Simulation summary

compound & symmetry & functional & result & experiment \\
\hline
NaBaAs & P-62m, No. 189 & r2SCAN+rVV10 & density 4.37 g/cm³; energy above competing phases -77 meV/atom; cohesive energy 3.22 eV/atom & - \\
Bi2Te3-type In$_{2}$Te$_{3}$ & - & rev-vdW-DF2 & density 6.61 g/cm³; energy above competing phases 15 meV/atom; states at Fermi level 0.24 per eV per atom & In2Te3 (F-43m): density 5.78 g/cm³ (300 K) \\
LiZnP & P-4m2, No. 115 & r2SCAN meta-GGA & density 3.54 g/cm³; cohesive energy 2.70 eV/atom & - \\
calcite-type AlBO$_{3}$ & - & r2SCAN+rVV10 & density 3.63 g/cm³; energy above competing phases -21 meV/atom; cohesive energy 6.71 eV/atom & - \\
LaAc$_{2}$Bi$_{3}$Te$_{2}$ & I4/mmm, No. 139 & GGA-PBEsol & density 8.83 g/cm³; states at Fermi level 0.26 per eV per atom & - \\
fcc Cu & - & r2SCAN meta-GGA & density 9.22 g/cm³; energy above competing phases 0 meV/atom; cohesive energy 3.89 eV/atom; states at Fermi level 0.28 per eV per atom & density 8940 kg/m³, or 8.94 g/cm³ (annealed), cohesive energy 3.5 eV per atom (approximate value) \\
Cs$_{3}$PdC$_{2}$ & P6$_{3}$22, No. 182 & r2SCAN meta-GGA & density 3.82 g/cm³; cohesive energy 3.56 eV/atom; states at Fermi level 0.204 per eV per atom & - \\
Pr4Sc3Rh5O18 & P21 & r2SCAN meta-GGA & density 7.02 g/cm³; energy above competing phases 35 meV/atom & - \\
B2 RuAl & Pm-3m, No. 221 & GGA-PBEsol & density 8.07 g/cm³; states at Fermi level 0.79 per eV per atom & density 7.95 g/cm³ (B2) \\
La$_{2}$MgZrO$_{6}$ & R-3, No. 148 & r2SCAN meta-GGA & density 6.16 g/cm³; energy above competing phases 24 meV/atom; cohesive energy 6.81 eV/atom & - \\
RbSc$_{4}$Se$_{5}$ & P-6m2, No. 187 & r2SCAN+rVV10 & density 4.82 g/cm³; energy above competing phases 12 meV/atom; cohesive energy 4.97 eV/atom; states at Fermi level 0.34 per eV per atom & - \\
Pb$_{2}$Pt$_{3}$O$_{8}$ & R-3m, No. 166 & r2SCAN meta-GGA & density 9.73 g/cm³; cohesive energy 4.32 eV/atom & - \\